Simulation summary

[Ru(C₂H₈N₂)(H₂O)₄]3+ (solvent: water) (octahedral, doublet, ligand bound by 2 amine N; ligand, in any protonation state: ethylenediamine) was studied in B3LYP-D4/C-PCM with no outer waters, where its O-H bond distance (most positive H) equals 0.974 Å, its zero-point energy equals 578.3 kJ/mol and its CN(Ru) equals 6.
Within B3LYP-D4/C-PCM with no outer waters, aqueous [Fe(C2H2O2S)(H2O)4]⁺ (octahedral, sextet, ligand bound by 1 carboxyl O and 1 thiol S; ligand, in any protonation state: thioglycolate) (remark: a ligand is largely a radical, so the oxidation state is only formal) is found to have an O-H bond distance (most positive H) of 0.972 Å, a zero-point energy of 368.6 kJ/mol and a CN(Fe) of 6.
aqueous-phase [SbF₃(OH)₃]− (singlet octahedral complex) was studied in B3LYP-D4/C-PCM with no outer waters, where its O-H bond distance (most positive H) equals 0.972 Å, its zero-point energy equals 119.1 kJ/mol and its CN(Sb) equals 6.
aqueous-phase [MoO₂(C₂O₄)(OH)(H₂O)]− (distorted octahedral, singlet, ligand bound by 2 carboxyl O; ligand, in any protonation state: oxalate) was studied in B3LYP-D4/C-PCM with no outer waters, where its O-H bond distance (most positive H) equals 0.971 Å, its zero-point energy equals 184.2 kJ/mol and its CN(Mo) equals 6.
Within B3LYP-D4/C-PCM with no outer waters, Cd(C₂H₃O₂)(H₂O)₆⁺ (aq) (pentagonal bipyramidal, singlet, ligand bound by 1 carboxyl O; ligand, in any protonation state: acetate) is found to have an O-H bond distance (most positive H) of 0.972 Å, a zero-point energy of 512.4 kJ/mol and a CN(Cd) of 7.
Within B3LYP-D4/C-PCM with no outer waters, [Ga(NH₂OH)(H₂O)₅]3+ (solvent: water) (octahedral, singlet, ligand bound by 1 O on N, protonated at amine N; ligand, in any protonation state: hydroxylamine) is found to have an O-H bond distance (most positive H) of 0.974 Å, a zero-point energy of 449.8 kJ/mol and a CN(Ga) of 6.
Within B3LYP-D4/C-PCM with no outer waters, Sc(HO₂)(OH)(H₂O)₄⁺ (aq) (distorted pentagonal bipyramidal, singlet, ligand bound by 1 O and 1 OH, protonated at coordinated O; ligand, in any protonation state: peroxide) is found to have an O-H bond distance (most positive H) of 0.970 Å, a zero-point energy of 329.3 kJ/mol and a CN(Sc) of 7.
Within B3LYP-D4/C-PCM with no outer waters, [Fe(NH₃)₅(H₂O)]3+ (solvent: water) (octahedral, one unpaired electron) is found to have an O-H bond distance (most positive H) of 0.973 Å, a zero-point energy of 589.6 kJ/mol and a CN(Fe) of 6.
Within B3LYP-D4/C-PCM with no outer waters, aqueous-phase [MnCl₂(OH)(H₂O)]− (tetrahedral, sextet) is found to have an O-H bond distance (most positive H) of 0.972 Å, a zero-point energy of 97.1 kJ/mol and a CN(Mn) of 4.
Within B3LYP-D4/C-PCM with no outer waters, aqueous [Ce(HO2)3(H2O)3] (roughly tricapped trigonal prismatic, doublet, ligand bound by 3 O and 3 OH, protonated at coordinated O ×3; ligand, in any protonation state: peroxide) is found to have an O-H bond distance (most positive H) of 0.970 Å, a zero-point energy of 309.5 kJ/mol and a CN(Ce) of 9.
Within B3LYP-D4/C-PCM with no outer waters, the uncharged aqueous species [MoCl₅(H₂O)] (octahedral, one unpaired electron) is found to have an O-H bond distance (most positive H) of 0.974 Å, a zero-point energy of 81.9 kJ/mol and a CN(Mo) of 6.
Within B3LYP-D4/C-PCM with no outer waters, the uncharged aqueous species [Sn(NH₃)(OH)₄(H₂O)] (distorted coordination octahedron, total spin 0) is found to have an O-H bond distance (most positive H) of 0.972 Å, a zero-point energy of 299.9 kJ/mol and a CN(Sn) of 6.